DFT results

With LAK, we obtain for monoclinic HfWTa<sub>2</sub>Si<sub>4</sub> (Pm) a density of states within about 0.2 eV of the Fermi energy of 0.409 states/eV per atom. With PBE+D3(BJ), we obtain for trigonal SnTiSe<sub>4</sub> (P-3m1) (remark: without LO-TO splitting) a highest-frequency Γ mode without LO–TO splitting of 271 cm⁻¹. With MACE-MPA-0 (machine-learned potential), we obtain for CsCl-type LaHg a ΔE<sub>f</sub> of -0.5 eV per atom. Calculations on tetragonal Fe<sub>2</sub>Pt<sub>3</sub>Ni<sub>3</sub> (P4mm) (+2% strain along [001], no Poisson relaxation) with revTPSS yield a net magnetic moment μ of 1.2 Bohr magnetons per atom.